Calculations on Co5Ni4CuAg2 (Cm) with MACE-MPA-0 (machine-learned potential) (remark: doubtful: the cells may differ in a second way, such as a distortion that only some of them made, so their differences needn't come from the stated change) yield an E_mix (ref. Co5Ni4Cu3 and Co5Ni4Ag3, both Cm) of 31.93 meV atom⁻¹.